First-principles data

DFT (PBEsol) run on PbCdSSe (R3m), substitutional indium impurity at the lead site, 1/7 substitution finished: lattice parameter along the a axis = 4.053 Å, lattice constant c = 19.81 Å, mean dopant-site bond length (CN = 6) = 2.894 Å, relative change in volume per atom = -1.085 %
DFT-LDA run on Si-I finished: B0 = 93 GPa [lab value: bulk modulus 99 GPa (experimental reference value)]
DFT (PBE) run on L10 NiPd (P4/mmm), (110) surface plane, t_film = 3.8 Å finished: mean density of states in a window of roughly ±0.2 eV centred on EF = 1.562 states/eV per atom, spin polarisation of the electronic states near the Fermi level = -74.76 %, largest single-site spin moment (m_max) = 0.894 μB
DFT (PBE) run on rock salt AlAs (Fm-3m), (110) surface plane, t_film = 13.0 Å finished: WF = 4.68 eV
SevenNet-0 (machine-learned potential) run on ordered Sc0.4In0.4Al0.2N (Imm2), (010) surface plane, t_film = 9.1 Å finished: surface energy = 0.66 J m⁻²
DFT (PBEsol) run on karrooite (MgTi2O5), (001) surface plane, t_film = 10.0 Å finished: EA = 3.86 eV
WC run on Cd2HgSTe2 (Imm2), (010) surface plane, t_film = 8.9 Å finished: theoretical direct gap Eg,dir = 0.875 eV
vdW-DF run on AlBN2 (Pmc2_1), (010) surface plane, t_film = 15.1 Å finished: theoretical Eg = 2.18 eV
DFT (PBE) run on ordered Mo0.75W0.25S2, 2D slab finished: EA = 4.23 eV
DFT (PBEsol) run on Ge5Sn (P3m1), (11-20) surface plane, 6.2 Å thick hydrogen-passivated film finished: E_vac − E_VBM = 4.60 eV
DFT (PBE) run on PAsO4, 2D slab finished: lattice parameter along the a axis = 5.147 Å, unit-cell edge length b = 7.507 Å, vertical distance between the top and bottom atoms = 4.865 Å
DFT (PBE) run on WNbS3Te (P3m1) (remark: doubtful) finished: mean density of states in a window of roughly ±0.4 eV centred on EF = 0.485 states/eV per atom
revTPSS run on LiSi2N3 (Cmc2_1), (110) surface plane, t_film = 13.8 Å finished: theoretical direct gap Eg,dir = 4.093 eV
r2SCAN meta-GGA run on Fe2CoPt2Mn3 (C2/m) finished: net spin moment = 2.48 μB per atom
DFT-LDA run on RuAl, (110) slab, ca. 12 Å thick, outermost aluminum exchanged for zirconium finished: mean nearest-neighbour distance = 2.550 Å, vertical distance between the top and bottom atoms = 10.88 Å, nearest-neighbor distance between a substituted site and the rest of the film = 2.567 Å
DFT (PBE) run on Hf2ZrC3 (P-3m1), (10-10) surface plane, t_film = 5.7 Å finished: WF = 4.01 eV